Q: What does DFT-r2SCAN give for an O atom (bonded to 2 In and 1 Ga; 3.22 Å from the defect) at an O vacancy (charge +2; the missing O was bonded to 3 In and 1 Zn; nearest metals In at 2.3 Å, In at 2.7 Å, Zn at 2.7 Å, In at 2.8 Å and In at 3.4 Å) in amorphous phase of In-Ga-Zn-O with 5:1:3 cation stoichiometry (remark: such values missed their lab check; a learned potential made the glass; includes a lasting rearrangement of the glass)?
A: The quadrupole coupling C_Q of ¹⁷O is 5.12 MHz and the field-gradient asymmetry η is 0.25.